[HSE06 hybrid DFT] interstitial H near the interface of Si₃N₄ on the polar faces of Al₀.₂₅Ga₀.₇₅N, Al₀.₂₅Ga₀.₇₅N side of interface 2, 5.8 Å in, N face (000-1) against Si₃N₄, bonds to 1 N when q = +1, to 3 Al when q = -1 (remark: one site in one model; shallow levels aren't counted; its depth differs with its charge): stable charge with the Fermi level at the VBM of Al0.25Ga0.75N = 1 e, stable charge with the Fermi level at the CBM of Al0.25Ga0.75N = -1 e
[r2SCAN meta-GGA] near-interface interstitial H atom in the Al₂O₃-on-Al₀.₂₅Ga₀.₇₅N(0001) stack, a-Al₂O₃/Al₀.₂₅Ga₀.₇₅N(0001) (Ga face) interface 1, 5.0 Å into the a-Al₂O₃, 1 O bonded at q = +1, 2 Al bonded at q = -1 (remark: one site in one model; shallow levels aren't counted; its depth differs with its charge): stable charge with the Fermi level at the VBM of Al0.25Ga0.75N = 1 e, stable charge with the Fermi level at the CBM of Al0.25Ga0.75N = -1 e